{"compound": "CsRbOsO₄", "space_group": "I-4, no. 82", "method": "GGA-PBEsol", "wavenumber of the lowest-lying optical phonon at the Brillouin zone centre (negative if imaginary) [cm⁻¹]": 48.45}
{"compound": "SrPdF6", "space_group": "R-3m", "method": "SevenNet-l3i5 (machine-learned potential)", "wavenumber of the lowest-lying optical phonon at the Brillouin zone centre (negative if imaginary) [cm⁻¹]": -47.12}
{"compound": "CaPtGa2", "space_group": "Cmcm", "method": "PET-OMAD-S (machine-learned potential)", "wavenumber of the lowest-lying optical phonon at the Brillouin zone centre (negative if imaginary) [cm⁻¹]": 78.36}
{"compound": "Zr₂Co₂Sn", "space_group": "Cmmm, no. 65", "method": "GGA-PBEsol", "wavenumber of the lowest-lying optical phonon at the Brillouin zone centre (negative if imaginary) [cm⁻¹]": 93.31}
{"compound": "Rh₂AgSn₂", "space_group": "P4/mbm, no. 127", "method": "GGA-PBEsol", "wavenumber of the lowest-lying optical phonon at the Brillouin zone centre (negative if imaginary) [cm⁻¹]": 34.39}
{"compound": "Mo₄C₃", "space_group": "R3m, no. 160", "method": "GGA-PBEsol", "wavenumber of the lowest-lying optical phonon at the Brillouin zone centre (negative if imaginary) [cm⁻¹]": 88.92}
{"compound": "Ti₄MnIr", "space_group": "P4/mmm, no. 123", "method": "r²SCAN", "remark": "doubtful", "wavenumber of the lowest-lying optical phonon at the Brillouin zone centre (negative if imaginary) [cm⁻¹]": 101.5}
{"compound": "YScIn₂N₄", "space_group": "P2₁/m, no. 11", "method": "SevenNet-l3i5 (machine-learned potential)", "wavenumber of the lowest-lying optical phonon at the Brillouin zone centre (negative if imaginary) [cm⁻¹]": 82.87}
{"compound": "CaMgGa2Al", "space_group": "I-4m2", "method": "GGA-PBEsol", "wavenumber of the lowest-lying optical phonon at the Brillouin zone centre (negative if imaginary) [cm⁻¹]": 104.8}
{"compound": "PdGa₃Sn", "space_group": "P2₁/m, no. 11", "method": "PET-MAD-S 1.6 (machine-learned potential)", "wavenumber of the lowest-lying optical phonon at the Brillouin zone centre (negative if imaginary) [cm⁻¹]": 35.86}
{"compound": "Sc₄FeAl₃", "space_group": "P4/mmm, no. 123", "method": "SevenNet-0 (machine-learned potential)", "wavenumber of the lowest-lying optical phonon at the Brillouin zone centre (negative if imaginary) [cm⁻¹]": 55.73}
{"compound": "SrScSb", "space_group": "P4/nmm, no. 129", "method": "PET-OMat-S (machine-learned potential)", "wavenumber of the lowest-lying optical phonon at the Brillouin zone centre (negative if imaginary) [cm⁻¹]": 69.05}
{"compound": "HfIrCoAl", "space_group": "F-43m, no. 216", "method": "PET-OMat-S (machine-learned potential)", "wavenumber of the lowest-lying optical phonon at the Brillouin zone centre (negative if imaginary) [cm⁻¹]": 158.1}
{"compound": "TiPdGe", "space_group": "P-6m2, no. 187", "method": "SevenNet-l3i5 (machine-learned potential)", "wavenumber of the lowest-lying optical phonon at the Brillouin zone centre (negative if imaginary) [cm⁻¹]": 97.71}
{"compound": "WMoS₃Te", "space_group": "Cm, no. 8", "method": "PET-MAD-S 1.6+D3(BJ) (machine-learned potential)", "wavenumber of the lowest-lying optical phonon at the Brillouin zone centre (negative if imaginary) [cm⁻¹]": 108.9}
{"compound": "HfTi₂Zn₃", "space_group": "P4/mmm, no. 123", "method": "PET-OMat-S (machine-learned potential)", "wavenumber of the lowest-lying optical phonon at the Brillouin zone centre (negative if imaginary) [cm⁻¹]": 96.66}
{"compound": "ScHf2Zr3N6", "space_group": "C2/m", "method": "PET-OMAD-S (machine-learned potential)", "wavenumber of the lowest-lying optical phonon at the Brillouin zone centre (negative if imaginary) [cm⁻¹]": 124.1}
{"compound": "CaAg₂SnS₄", "space_group": "I-42m, no. 121", "method": "MACE-MPA-0+D3(BJ) (machine-learned potential)", "remark": "doubtful: it relaxed to a cell whose proportions differ from the given one's by over 8%", "wavenumber of the lowest-lying optical phonon at the Brillouin zone centre (negative if imaginary) [cm⁻¹]": 32.89}
{"compound": "ZrNiAuAl", "space_group": "P-3m1, no. 164", "method": "EAM (force field)", "wavenumber of the lowest-lying optical phonon at the Brillouin zone centre (negative if imaginary) [cm⁻¹]": 65.35}
{"compound": "LaRhNiGa2", "space_group": "P4/nmm", "method": "GGA-PBEsol", "wavenumber of the lowest-lying optical phonon at the Brillouin zone centre (negative if imaginary) [cm⁻¹]": 58.34}
{"compound": "TlAu3O6", "space_group": "C2/m", "method": "rVV10", "wavenumber of the lowest-lying optical phonon at the Brillouin zone centre (negative if imaginary) [cm⁻¹]": 35.84}
{"compound": "HfZrBiSb", "space_group": "P-3m1", "method": "PET-OMAD-S (machine-learned potential)", "wavenumber of the lowest-lying optical phonon at the Brillouin zone centre (negative if imaginary) [cm⁻¹]": 67.00}
{"compound": "CaPd₂In₇", "space_group": "I4/mmm, no. 139", "method": "PET-OMat-S (machine-learned potential)", "wavenumber of the lowest-lying optical phonon at the Brillouin zone centre (negative if imaginary) [cm⁻¹]": 42.70}
{"compound": "Nb₂Co₃Ag", "space_group": "Ama2, no. 40", "method": "GGA-PBEsol", "wavenumber of the lowest-lying optical phonon at the Brillouin zone centre (negative if imaginary) [cm⁻¹]": 68.84}